formula, case, functional, length of the Si-N bond before it breaks [Å]
otherwise H-covered 4H-SiC(0001), "reaction NH2* → NH2(g) (desorption of a radical) at a surface Si atom, neighbouring Si capped by H, 0.98 nm² simulation cell", r2SCAN+rVV10, 1.71